Simulation summary

* (11-20) N1 Ru2 surface [#166], 4.1 Å film: DFT (r2SCAN) work function 5.22 eV
* CuSe2 [Pa-3], S substituting for Se, 12.5% S: WC density of states within about 0.4 eV of the Fermi level 0.561 states/eV per atom
* (010) Al2 As2 Ga1 Sb1 surface [#8], 8.4 Å film: hybrid DFT (HSE06) calculated smallest direct gap 1.920 eV
* 4H-PbI2 [P63mc], sheet, 3 layers: r2SCAN+rVV10 cleavage energy 0.19 J/m²
* Fe2CoCu [Pmmm]: SevenNet-l3i5 (machine-learned potential) formation energy 0.03 eV per atom
* tetragonal scheelite BiVO4 [I41/a], (001) surface, 5.8 Å film: DFT (r2SCAN) ionization potential 7.59 eV
* Li1 S2 Sc1 [#187]: HSE03 calculated smallest direct gap 1.790 eV
* Hf1 S1 Se1 [#8], atomically thin sheet, 2 layers: PBE0@PBE ionization potential 6.52 eV